With HSE06 on r2SCAN geometries, we obtain for a Ga atom (neighbours O at 1.84, 1.85 and 1.85 Å; H at 1.67 Å; nearest metal Zn at 2.86 Å; 1.67 Å from the defect) at an O vacancy holding one H (charge 0; as H on metal; the missing O was bonded to 2 Ga and 1 Zn; nearest metals Ga at 2.1 Å, Ga at 2.5 Å, Zn at 2.7 Å, Ga at 3.4 Å and In at 3.4 Å) in low-density amorphous structure of InGaZnO4 at 5.24 grams per cubic centimetre (remark: a learned potential made the glass; this form is never the stable one in HSE06) a Ns↑ − Ns↓ in the atom's PAW sphere of 0.016 electrons, a p-electron spin moment of the atom within its PAW sphere of 0.023 electrons and a d spin density integrated over the atom's PAW sphere of 0.004 electrons.